{"formula": "pristine Cu(111)", "case": "one impact of a neutral 25 eV H atom, incidence: normal, impact parameters: 0.71 Å and 1.90 Å (two first-layer Cu atoms), slab temperature: 0 K, depth origin: topmost host atom, positive downward", "xc": "r²SCAN molecular dynamics", "remark": "one trajectory, not a mean; leaves out the loss to the electrons, which may be larger", "distance from the projectile to its nearest atom (at 5.7 fs) [Å]": 1.40, "distance from the projectile to its nearest atom (at 6.6 fs) [Å]": 1.27, "distance from the projectile to its nearest atom (at 12 fs) [Å]": 1.37, "distance from the projectile to its nearest atom (at 16.8 fs) [Å]": 0.91, "distance from the projectile to its nearest atom (at 21.7 fs) [Å]": 0.93, "distance from the projectile to its nearest atom (at 23.5 fs) [Å]": 0.82}
{"formula": "methyl-terminated amorphous SiO₂ with residual OH (2.8 Si-CH₃ and 1.4 OH per nm²), a model of SiOCH", "case": "reaction Mo(CO)6 → Mo(CO)5* + CO, slab cell with a surface area of 1.45 nm²", "xc": "r²SCAN+rVV10", "remark": "this method missed its lab check on barriers; one patch of a glass that a learned potential made; the slab may have a lower form", "activation barrier (from the adsorbed state) [eV]": 1.38, "transition-state energy (relative to the separated reactants) [eV]": 0.78}
{"formula": "amorphous phase of In-Ga-Zn-O with 2:1:2 cation stoichiometry", "case": "O atom (bonded to 2 In and 2 Zn; 3.25 Å from the defect) at an O vacancy (charge +2; the missing O was bonded to 1 Ga and 3 Zn; nearest metals Ga at 1.8 Å, Zn at 2.0 Å, Zn at 2.2 Å, Zn at 2.7 Å and In at 3.6 Å)", "xc": "HSE06 on r²SCAN geometries", "remark": "such values missed their lab check; a learned potential made the glass", "quadrupole coupling C_Q of ¹⁷O [MHz]": -2.33}
{"formula": "clean NiSi(010) (Pnma setting, b the shortest axis)", "case": "Cl atom (bonded to Hf, and to Si of the surface) of intact adsorbed HfCl4, adsorbate coverage of 0.89 per nm²", "xc": "PBEsol ΔSCF on r²SCAN+rVV10 geometries", "remark": "its lab check passed, but had no case like this; the thin slab distorts; the surface is metastable, as it has a lower form", "core-level Cl 2p3/2 binding energy (from the Fermi level, calibrated to one measured line) [eV]": 199.46}
{"formula": "anatase TiO2 with 1 La for Ti and 1 interstitial H in 8 formula units", "case": "lowest arrangement found, stress-free, space group P1, the ideal anatase cell's axes a ≤ b", "xc": "DFT-LDA", "remark": "the same calculation in r2SCAN+rVV10 missed its lab check; the cell is polar, so this may be a frozen ferroelectric's response", "soft-mode frequency along a [cm-1]": 130, "soft-mode frequency along b [cm-1]": 262, "soft-mode frequency along c [cm-1]": 256, "soft-mode share of the ionic permittivity along a": 0.20, "soft-mode share of the ionic permittivity along b": 0.18, "soft-mode share of the ionic permittivity along c": 0.17}
{"formula": "alpha-Al2O3", "sg": "R-3c", "case": "Gd on Al's site, neutral, 1e20 defects/cm³, averaged over directions", "xc": "r²SCAN + T-matrix and Boltzmann transport", "remark": "this method missed its lab check; may not be converged in the phonon mesh", "lattice thermal conductivity at 200 K [W/(m K)]": 37.5, "lattice thermal conductivity at 400 K [W/(m K)]": 19.5, "lattice thermal conductivity at 600 K [W/(m K)]": 13.8}
{"formula": "the Si adatom on Si/Ti-terminated C49 TiSi2(001)", "case": "ideal cut", "xc": "r²SCAN + transition-state theory with r²SCAN vibrations", "remark": "this method missed its lab check on pure metals' adatoms; this ideal face wouldn't be stable in equilibrium", "log10 of the defect's own diffusion coefficient in cm²/s at 300 °C (along [100])": -6.3}
{"formula": "zero-bias MIM junction of FE Hf₀.₅Zr₀.₅O₂(001) (Pca2_1) with W(110) on both sides", "case": "8 cation planes thick, ordered alloy, bcc W strained to fit the film, abrupt single-domain model, polarization counted from cubic fluorite, with 1/2 O removed for each outermost cation at its top interface, polarized toward the top interface", "xc": "PBEsol with a finer k-mesh on r²SCAN+rVV10 geometries", "remark": "the same calculation in HSE06 missed its lab check", "electron barrier (interface that the polarization points away from) [eV]": 1.31, "electron barrier (interface that the polarization points toward) [eV]": 0.88, "hole barrier (interface that the polarization points away from) [eV]": 2.74, "hole barrier (interface that the polarization points toward) [eV]": 3.17}
{"formula": "TiN (100), bare", "case": "reaction Ru(C6H6)(chd) → Ru(chd)* + C6H6* (Ru(C6H6)(chd) = (benzene)(1,3-cyclohexadiene)ruthenium) at a full inhibitor layer of aniline (bound by aniline → C6H6N* + ½ H2; 4.5 per nm²), less one molecule per cell,, slab cell with a surface area of 1.78 nm²", "xc": "rev-vdW-DF2//r²SCAN+rVV10", "remark": "not checked against measurements; from a constrained structure, not a true saddle", "transition-state energy (relative to the separated reactants) [eV]": 2.69, "shift of the transition-state energy by the inhibitor (inhibited less uninhibited surface, each at its best site) [eV]": 3.39}
{"formula": "molecule of N₂ occupying an interstice in an amorphous oxide of In and Zn in the atomic ratio 1:3", "case": "at a void-edge site hosting molecular N₂ at q = 0, one N coordinated to Zn at 2.50 Å, the other not metal-coordinated, E_F = E_C, N₂ gas reference", "xc": "HISS", "remark": "a learned potential made the glass; not checked against measurements; without dispersion; one site in one model", "formation energy (charge 0) [eV]": 1.23}
{"formula": "dissociative attachment process e + RuF₂Cl₂ → F + RuFCl₂⁻ in the gas phase", "xc": "B2GP-PLYP-D3(BJ)//ωB97X-D3(BJ)", "remark": "not checked against measurements; a ground state's spin is unsure", "thermochemical threshold energy at 0 K [eV]": -0.32}
{"formula": "HfZrO₄ (HZO)", "sg": "Cmmm", "case": "As atom occupying an O lattice site (As_O), Wyckoff site 4g with 1 Hf and 2 Zr neighbors at an average distance of 2.10 Å", "xc": "G₀W₀@r²SCAN + r²SCAN relaxation energies", "remark": "the host's gap may be too narrow; not converged with the cell's size; not checked against measurements", "transition level above valence band (+3/-1) [eV]": 3.32}
{"formula": "molecule of O₂ occupying an interstice in an amorphous oxide of In and Ga in the atomic ratio 1:1", "case": "void-adjacent site where it sits as triplet O₂ in charge state 0, neither O bonded to a metal", "xc": "r2SCAN meta-GGA", "remark": "a learned potential made the glass; not checked against measurements, and a related check on crystals missed; one site in one model", "effective correlation energy U [eV]": 0.16}
{"formula": "vitreous Al₂SiO₅", "case": "reaction Al-O + HF → Al-F + H-O of one molecule with one Al-O bond, local geometry of one site picked for low-energy transition and final states: 1.7 Å bond from the attacked Al (4 O ligands) to the leaving O (bound to 2 Al, 126° apart)", "xc": "r²SCAN+rVV10", "remark": "this method missed its lab check on reaction energies; a learned potential made the glass; other bonds change too; the search is unsure in glasses with a metal; the molecule falls apart with no barrier; the attacked bond doesn't fully break", "reaction energy (from the free gas and the empty glass, negative if favourable) [eV]": -2.15}
{"formula": "wurtzite Al₀.₇₅Sc₀.₂₅N with 6.25% Zn on the cation sublattice compensated by V_N on 2.08% of N sites", "case": "zero external stress, random alloy modelled by one Al₃₃Sc₁₂Zn₃N₄₇ SQS", "xc": "r²SCAN+rVV10", "remark": "the same calculation in HSE06 missed its lab check", "calculated band gap (counting any defect levels) [eV]": 2.03}
{"formula": "O2 adsorbed on amorphous Si2N2O with 1.7 NH2, 3.4 OH and 3.4 NH per nm²", "case": "coverage 0.85 per nm², intact", "xc": "r²SCAN+rVV10", "remark": "not checked against measurements; one small patch, and a learned potential made the glass; the surface is metastable, as it has a lower form; at best metastable, as a reacted form is lower in r2SCAN+rVV10", "adsorption energy (negative if bound) [eV]": -0.18}
{"formula": "Si_Hf in the W(110)/m-HfO₂(010)/W(110) stack", "case": "2.8 Å from the outer electrode plane, interface 1, nearest neighbours 5 O, 9.4×10¹³ per cm²", "xc": "LAK", "remark": "one site in one model; includes another atom's leaving its site; only its sign was checked against measurements", "shift of the electron barrier (positive if the effective work function rises) [eV]": 0.00}
{"formula": "nitrogen-doped GaAs (F-43m) with a dopant concentration of 6.9×10²⁰ atoms/cm³ (3.12% of the arsenic replaced)", "case": "non-SOC calculation, ordered array of neutral impurities, host at its undoped r2SCAN lattice constants", "xc": "r2SCAN meta-GGA", "remark": "not checked against measurements", "energy of the conduction valley at L relative to the band edge (undoped host) [eV]": 0.409, "change on doping in the energy of the conduction valley at L relative to the band edge [eV]": 0.541}
{"formula": "Σ3 (112)[1-10] symmetric tilt grain boundary in rock-salt TiC", "xc": "RPBE", "remark": "not checked against measurements", "grain boundary energy [J/m²]": 1.645}
{"formula": "reaction Al(CH3CH(CH2)CH3)2(CH3O)* → Al(CH3CH(CH2)CH3)(CH3O)* + CH3CH(CH2)CH3* on Al-terminated Al3Ta(110)", "xc": "rev-vdW-DF2", "remark": "this method missed its lab check; the path may not begin at the reactant's pose; the top lies below the separated reactants or products", "energy of the transition state relative to the gas-phase reactant [eV]": -2.21}
{"formula": "aqueous conversion of [Cu(C7H4O3)(H2O)4] (octahedral, doublet, ligand bound by 1 carboxyl O and 1 phenolic O) to [Cu(C7H4O3)(H2O)3] (square pyramidal, doublet, ligand bound by 1 carboxyl O and 1 phenolic O)", "case": "balanced by liquid water; ligand, in any protonation state: salicylate", "xc": "ωB97M-V/SMD//B3LYP-D4 with no outer waters", "remark": "not checked against measurements", "standard Gibbs energy change at 25 °C [kJ/mol]": -5.3}
{"formula": "the aqueous cleavage of the Si-N bond of Si(NH2)2(OH)-NHSiH3 (a cluster model of silicon nitride) by F⁻", "case": "3 further explicit waters, etchant at 1 mol/L, an alternative to the lowest path found, associative path", "xc": "ωB97M-V/SMD//B3LYP-D4", "remark": "this method missed its lab check; ωB97M-V's Si-N barriers are far below those from measured etch rates", "Gibbs energy barrier at 25 °C (largest rise from the reactants or any minimum reached first) [kJ/mol]": 78.5}
{"formula": "amorphous phase of In-Ga-Zn-O with 4:2:3 cation stoichiometry", "case": "O atom (bonded to 2 In and 2 Zn; 3.36 Å from the defect) at interstitial H (charge -1; as H on metal; nearest metals Zn at 1.7 Å, In at 2.0 Å, Zn at 2.4 Å, Ga at 3.2 Å and In at 3.2 Å)", "xc": "HSE06 on r²SCAN geometries", "remark": "such values missed their lab check; a learned potential made the glass; usually not the lowest form at this charge", "quadrupole coupling C_Q of ¹⁷O [MHz]": 2.37}
{"formula": "4H-SiC", "sg": "P63mc", "case": "C on Si's site next to O on C's site, in its lowest form at each charge", "xc": "DD-r²SCAN", "remark": "not checked against measurements", "lowest principal value of the elastic dipole (positive if it expands the crystal) (charge +2, Fermi level at the valence band top) [eV]": -26.6, "middle principal value of the elastic dipole (positive if it expands the crystal) (charge +2, Fermi level at the valence band top) [eV]": -16.1, "highest principal value of the elastic dipole (positive if it expands the crystal) (charge +2, Fermi level at the valence band top) [eV]": 4.5}
{"formula": "short-circuited NbN(111)/AlN(0001)/NbN(111) capacitor with a wurtzite film and N-terminated electrodes", "case": "8 cation planes thick, rock-salt NbN strained to fit the film, abrupt single-domain model, at the interface that the polarization points away from", "xc": "r²SCAN+rVV10", "remark": "not checked against measurements; an electrode reconstructed", "areal density of contacts from the film's N to the electrode's Nb [per nm²]": 12.0, "shortest length of contacts from the film's N to the electrode's Nb [Å]": 2.37, "mean length of contacts from the film's N to the electrode's Nb [Å]": 2.37, "areal density of contacts from the film's Al to the electrode's Nb [per nm²]": 36.0, "shortest length of contacts from the film's Al to the electrode's Nb [Å]": 3.39, "mean length of contacts from the film's Al to the electrode's Nb [Å]": 3.39}
{"formula": "Pt(CO)₂ on the Si-terminated PtSi(011) surface (axes b < a < c)", "xc": "rev-vdW-DF2", "shortest bond from adsorbate Pt to surface Si [Å]": 2.39, "shortest bond from adsorbate Pt to surface Pt [Å]": 2.91, "longest Pt-C bond length within the adsorbate [Å]": 1.93, "C-O bond length within the adsorbate [Å]": 1.15}
{"formula": "Cu3Au-type ScIr₃", "case": "r2SCAN-relaxed structure", "xc": "r²SCAN with spin–orbit coupling + Boltzmann transport with a constant mean free path", "remark": "not checked against measurements", "transverse orbital magnetoresistance Δρ/ρ (averaged over three axes, with field times mean free path at 100 T nm) [%]": 0.68, "transverse orbital magnetoresistance Δρ/ρ (averaged over three axes, with field times mean free path at 1000 T nm) [%]": 28, "longitudinal orbital magnetoresistance Δρ/ρ (averaged over three axes, with field times mean free path at 100 T nm) [%]": 0.34, "longitudinal orbital magnetoresistance Δρ/ρ (averaged over three axes, with field times mean free path at 1000 T nm) [%]": 10}
{"formula": "the reaction CH3NCH* → CH3NC* + H* on Ru/Si-terminated CsCl-type RuSi(110)", "xc": "rev-vdW-DF2", "remark": "not checked against measurements", "reaction energy (each species adsorbed separately) [eV]": 0.19}
{"formula": "single gas-phase pair of neutral H and Sr atoms", "case": "lowest state found, repulsive part of V(R), classical collision of moving Sr with stationary H, lab-frame projectile energy", "xc": "scalar-relativistic r²SCAN", "remark": "not checked against measurements", "nuclear stopping cross section (at 8792 eV) [eV Å²]": 221, "nuclear stopping cross section (at 26377 eV) [eV Å²]": 284, "nuclear stopping cross section (at 87925 eV) [eV Å²]": 309, "nuclear stopping cross section (at 263774 eV) [eV Å²]": 293}
{"formula": "aqueous conversion of [B(C4H4O6)(OH)] (trigonal planar, singlet, ligand bound by 2 alcohol O, protonated at carboxyl O ×2) to [B(C4H5O6)(OH)2] (trigonal planar, singlet, ligand bound by 1 alcohol O, protonated at alcohol O and carboxyl O ×2)", "case": "balanced by liquid water; ligand, in any protonation state: L-tartrate", "xc": "LC-ωPBE-D3(BJ)/SMD//B3LYP-D4 with no outer waters", "remark": "not checked against measurements", "standard Gibbs energy change at 25 °C [kJ/mol]": 12.7}
{"formula": "gas-phase ion-pair formation e⁻ + InH2(OEt) → InH2⁻ + OEt⁺ (rearranged) + e⁻", "xc": "CCSD(T)//ωB97X-D3(BJ)", "remark": "not checked against measurements", "thermochemical threshold energy at 0 K [eV]": 8.34}
{"formula": "gaseous GaMe(hfac)⁻", "case": "triplet, anion of: (hexafluoroacetylacetonato)(methyl)gallium", "xc": "ωB97M-V//ωB97X-D3(BJ)", "remark": "the singlet is spin-contaminated, so the true gap is probably about twice this; a ground state's spin is unsure", "electronic energy of the singlet relative to the triplet [eV]": 0.02}